Computed values

SevenNet-l3i5 (machine-learned potential) predicts that a (110)-oriented Ti₃TaNb surface in C2/m, no. 12 (6.4 Å film) has an E_surf of 1.65 J/m². TPSS predicts that IrNi₂Pd₃ in Amm2, no. 38 has a density of states N(E) averaged over approximately EF ± 0.4 eV of 1.486 states/eV per atom, a spin polarization P close to the Fermi level of -36.22 % and a maximum site-projected spin moment of 0.932 μB. r2SCAN meta-GGA gives a Hg atom occupying a Zn lattice site in Ti₃WZn₂ in P4/mmm, no. 123 (1 in 8) a length of lattice vector a of 3.196 angstrom, a c of 9.335 angstrom, a doped-site bond distance d_avg, averaged over the 14 nearest neighbours of 2.983 angstrom and a relative change in mean atomic volume of 1.726 %. r²SCAN+rVV10 predicts that a 2D sheet of ordered GeS₀.₂₅Se₀.₇₅ in P2₁/m, no. 11 (3 layers) has a harmonic mean of the directional hole effective masses of 1.530 m₀.